Simulation summary

Q: What does ωB97M-V//ωB97X-D3(BJ) give for gaseous Ir(MeCp)(C4H6) (name: (butadiene)(methylcyclopentadienyl)iridium) (remark: not checked against measurements)?
A: The ionisation energy (vertical) is 7.21 eV and the adiabatic ionisation energy is 6.73 eV.

Task: estimate the PBE0-D3(BJ) result for the gas-phase reaction AlCp3 + H2O → AlCp2(OH) + CpH.
Answer: magnitude of the imaginary vibrational frequency at the first-order saddle point 930 cm-1, transition-state O-H bond length (bond being broken) 1.375 Å, transition-state Al-C bond length (bond being broken) 3.277 Å, transition-state C-H bond length (bond being formed) 1.311 Å and transition-state Al-O bond length (bond being formed) 1.784 Å

Task: estimate the HSE06 result for Al-site Y (Y_Al) in zinc-blende AlP in F-43m (neutral) (remark: from a small supercell, whose images affect the defect strongly).
Answer: nearest-neighbor Y–P distance (4 P atoms) 2.63 Å and force constant k of the Y–P stretch (4 nearest P atoms) 7.7 eV/Å²

Task: estimate the r2SCAN+rVV10 result for a vacuum-separated Hf0.5Zr0.5O2 (112) slab containing 8 cation planes and constructed from the tetragonal structure (space group P42/nmc) (indexed on a 3.6 × 3.6 × 5.2 Å cell, Hf and Zr in alternate planes, with 5 H2O taken up on each face per 37 Å² cell) (remark: not checked against measurements; the film left that phase as it relaxed, and what it became depends on the search).
Answer: average M–OH bond length for surface OH coordinated to 3 cations 2.24 Å, mean Bader charge q_B of surface OH species shared by 3 metal centres -0.69 e, average Bader charge of surface H2O not bonded to any cation -0.01 e, mean surface M–(μ_1-H2O) distance 2.22 Å and avg. H2O Bader charge (at the surface, bound to 1 cation) -0.01 e